First-principles data

| formula | symmetry | case | method | remark | result | lab value |
|---|---|---|---|---|---|---|
| W$_{3}$CrO$_{12}$ | Cm, monoclinic | - | DFT-LDA | doubtful: the cell's symmetry or starting geometry may have kept it from a lower structure | calculated minimum vertical band gap 1.206 eV | - |
| SrAg$_{2}$SnS$_{3}$Se | P2$_{1}$, monoclinic | - | SevenNet-0 (machine-learned potential) | - | isotropic aggregate V$_{S}$ 1.412 km/s; elastic Debye temperature θ$_{D}$ 160.5 K | - |
| Be$_{3}$CdS$_{4}$ | P-43m, cubic | in the Be$_{3}$ZnS$_{4}$ lattice | PET-OMat-S (machine-learned potential) | - | compression modulus 109 GPa | - |
| KUF$_{6}$ | R-3, rhombohedral | - | GGA-PBEsol | - | calculated band gap 0.8 eV | - |
| ZnGa$_{2}$SnO$_{6}$ | R3, rhombohedral | - | MACE-MPA-0 (machine-learned potential) | - | formation energy -1.8 eV per atom | - |
| ordered Hf$_{0.5}$Ti$_{0.5}$TaSi$_{4}$ | P2, monoclinic | under +6.75% shear between [001] and [010] | WC | - | mean density of states in a window of roughly ±0.4 eV centred on E$_{F}$ 0.276 states/eV per atom | - |
| Ba2Ag2HfS5 | C2/m | - | r²SCAN+rVV10 | - | average volume per atom 24 Å3/atom | - |
| ordered W$_{0.5}$Mo$_{0.5}$ | Cmm2, orthorhombic | +1% biaxial strain parallel to (001) | WC | - | mean density of states in a window of roughly ±0.2 eV centred on E$_{F}$ 0.574 states/eV per atom; ΔE vs. the undeformed cell 4.873 meV/atom; average in-plane stress (tensile positive) 4.806 GPa | - |
| cadmium orthogermanate (Cd$_{2}$GeO$_{4}$) | Pbam, orthorhombic | - | SevenNet-l3i5 (machine-learned potential) | - | compression modulus 152 GPa | - |
| AgLiWO4 | I-4 | on the lattice of NaLiWO4 | GGA-PBEsol | - | compression modulus 35 GPa | - |
| CdPtF$_{6}$ | P-31c, trigonal | - | r2SCAN meta-GGA | - | formation energy -1.9 eV per atom | - |
| ZrNb$_{2}$VN$_{4}$ | P2/m, monoclinic | antiferromagnetic order between adjacent (001) planes | GGA-PBEsol | doubtful: the cells may be in different spin or electronic states, so their differences needn't come from the stated change | energy difference E − E$_{FM}$ (reference initialized as FM) -7.57 meV per V atom | - |
| CsLiOsO$_{4}$ | I-4, tetragonal | - | GGA-PBEsol | doubtful | m$_{h}$* (harmonic average over directions) 8.264 m_e | - |
| IrTaO$_{4}$ | P2/c, monoclinic | - | HISS | - | calculated minimum vertical band gap 3.087 eV | - |
| Pt5NiZn4 | P4/mmm | - | MACE-MPA-0 (machine-learned potential) | - | average volume per atom 14 Å3/atom | - |
| montroydite (mercuric oxide) | - | - | LDA (VWN) | - | calculated band gap 1.1 eV | band gap = 2.15 eV (300 K) |
| Y$_{6}$Fe$_{4}$AgAu | I4/mmm, tetragonal | - | HSEsol | doubtful: it relaxed to a cell whose proportions differ from the given one's by over 8% | average volume per atom 22 Å3/atom | - |
| AsI$_{2}$ | P-1, triclinic | - | rev-vdW-DF2 | doubtful | average volume per atom 37 Å3/atom | - |
| AgH$_{2}$OCl | Pmma, orthorhombic | +2% biaxial (001) strain at constant perpendicular cell length | HSE06 hybrid DFT | - | calculated band gap 2.9 eV | - |
| LiCd$_{2}$AlTe$_{4}$ | I-42m, tetragonal | - | HSE06 hybrid DFT | - | CBM effective mass 0.16 m_e | - |
| Cu$_{2}$MgCl$_{4}$ | C2, monoclinic | - | PET-OMat-S+D3(BJ) (machine-learned potential) | - | energy relative to the I-42m ordering -0.478 meV/atom | - |
| calcium fluoride (CaF$_{2}$) | Fm-3m, cubic | uniaxial ε_[111] = +1%, ε$_{⊥}$ = 0 | TASK | - | CBM effective mass 2.24 m_e | - |
| CaScMn$_{2}$Ge$_{2}$ | P-3m1, trigonal | - | DFT-LDA | - | mean density of states in a window of roughly ±0.2 eV centred on E$_{F}$ 0.822 states/eV per atom; DOS spin polarization near E$_{F}$ -53.72 %; maximum local spin moment 3.363 Bohr magnetons | - |
| TiW$_{4}$ | I4/m, tetragonal | - | EAM (force field) | - | compression modulus 246 GPa | - |